interstitial H atom in the vicinity of the a-ZrO2/a-Al2O3 interface, host a-ZrO2, depth from interface 2: 5.8 Å, bonded neighbors: 1 O at q = +1, 2 Zr at q = -1, Fermi level: VBM of a-ZrO2, reservoir: H2 molecules by HISS (remark: one site in one model; the H stays a proton, with its electrons on the stack's own atoms; not checked against measurements) -> E_form(q = 0) 0.96 eV
monoclinic Ga2O3, Ag_i center by DD-RSH-CAM -> nearest-neighbour distance d_NN of Ag (neighbour: O), charge +5 1.93 angstrom, nearest-neighbour distance d_NN of Ag (neighbour: O), charge +4 1.97 angstrom, nearest-neighbour distance d_NN of Ag (neighbour: O), charge +3 1.87 angstrom, nearest-neighbour distance d_NN of Ag (neighbour: O), charge +2 1.95 angstrom, nearest-neighbour distance d_NN of Ag (neighbour: O), charge +1 2.02 angstrom
clean copper (111) surface, reaction Hf(NEtMe)4 → Hf(NEtMe)3* + NEtMe* (Hf(NEtMe)4 = tetrakis(ethylmethylamido)hafnium) at a full inhibitor layer of butanethiol (bound by BuSH → C4H9S* + ½ H2; 6.1 per nm²), less one molecule per cell,, surface cell area 1.48 nm², p = 10 Pa by transition-state theory on rev-vdW-DF2//r2SCAN+rVV10 (remark: not checked against measurements; a surface atom is drawn up, over an unknown barrier; from a constrained structure, not a true saddle; with estimated vibrations) -> base-10 logarithm of the unimolecular rate constant from the adsorbed state in s⁻¹ at 250 °C -24.6
the gas-phase dissociative electron attachment e⁻ + RhH(CO)3 → Rh(CO)3⁻ + H by ωB97M-V//ωB97X-D3(BJ) (remark: not checked against measurements) -> thermochemical reaction threshold ΔE(0 K) 0.91 eV
thermal atomic layer deposition of Ru on Ru(0001) from Ru3(CO)12 and CH3CH2OH, with Ru3(CO)12 dosed first, doses: 10 Pa for 2 s then 100 Pa for 10 s, with 5 s purges by a mean-field microkinetic model on RPBE//rev-vdW-DF2 (worse than guessing on published processes) (remark: this model missed its lab check; the model has no sink for the precursor's carbon, so any that stays limits growth; unlimited, CVD-like growth from an endless supply of gas, with solid C favoured) -> net growth per cycle (GPC) of Ru at 100 °C 1200 atoms/nm², net growth per cycle (GPC) of Ru at 200 °C 140000 atoms/nm², net growth per cycle (GPC) of Ru at 300 °C 150000 atoms/nm²
Hf0.5Zr0.5O2 with the monoclinic P21/c structure and 6.25% cationic substitution by C, zero external stress, random alloy modelled by one Hf15Zr15C2O64 SQS by r2SCAN+rVV10 (remark: not checked against measurements) -> smallest pseudocubic lattice constant 5.146 angstrom, median of the three pseudocubic lattice parameters 5.157 angstrom, longest edge of the pseudocubic cell 5.311 angstrom
corundum (Al2O3), Au_Al center, lowest formation energy configuration for each q by DFT (r2SCAN) (remark: the supercell may bias an open shell's anisotropy; not checked against measurements) -> lowest principal value of the force dipole tensor at defect charge q = 0 (positive when it dilates the crystal) 16.2 eV, middle principal value of the elastic dipole tensor P_ij at q = 0 (positive = expands the crystal) 19.0 eV, largest principal value of the elastic dipole tensor in charge state 0 (positive for lattice expansion) 19.0 eV
chlorine incorporated in place of oxygen in an amorphous oxide of In, Ga and Zn in the atomic ratio 4:1:1, O site with Zn–O = 1.96 Å and In–O = 2.09, 2.14, 2.20 Å before defect formation by hybrid DFT (HSE06) (remark: a learned potential made the glass; not checked against measurements; one site in one model; the ion has left its site, so it's more like an interstitial near a neutral vacancy; includes a lasting rearrangement of the glass) -> (-1/+1) CTL below the CBM -1.02 eV